DFT results

| compound | space group | case | theory | remark | result |
|---|---|---|---|---|---|
| FeNb<sub>2</sub>S<sub>6</sub> | Cm | - | rVV10 | doubtful | hole effective mass (harmonic mean over directions) 2.142 mₑ |
| Mg<sub>4</sub>SnGeO<sub>8</sub> | Cm | - | r2SCAN | doubtful | hole effective mass (harmonic mean over directions) 2.086 mₑ |
| LaH<sub>2</sub>I | R-3m | 2D form, 1-layer slab | MGGAC | - | hole effective mass (harmonic mean over directions) 2.190 mₑ |
| Mn<sub>2</sub>Cr<sub>3</sub>AlSe<sub>8</sub> | R-3m | - | r2SCAN | - | hole effective mass (harmonic mean over directions) 0.450 mₑ; maximum site-projected spin moment 4.338 μ_B |
| strontium pyrotantalate | C2/m | - | HSE12s+SOC | doubtful | hole effective mass (harmonic mean over directions) 1.784 mₑ |
| Mg<sub>4</sub>ZnCd<sub>3</sub>S<sub>8</sub> | P1 | - | PBEsol | - | hole effective mass (harmonic mean over directions) 0.650 mₑ; energy of mixing ΔE<sub>mix</sub> (reference states: MgCdS<sub>2</sub> and MgZnS<sub>2</sub>, both in space group Cm) 1.645 meV per atom |
| MgPb<sub>2</sub>S<sub>3</sub> | Immm | - | LDA | doubtful | hole effective mass (harmonic mean over directions) 0.259 mₑ |
| HgGa<sub>2</sub>Se<sub>2</sub> | C2/m | - | PBEsol | - | hole effective mass (harmonic mean over directions) 0.234 mₑ; shear modulus (VRH average) 11.00 GPa; Young's modulus (Voigt–Reuss–Hill average) 28.09 GPa; ν<sub>H</sub> 0.277; longitudinal sound speed in the polycrystalline material 2.382 km/s |